- VOF$_3$ (vanadyl trifluoride) in P4$_1$, #76: SCAN (remark: doubtful: it includes the strain energy of another functional's geometry) E − E(Pnc2) -94.14 meV atom⁻¹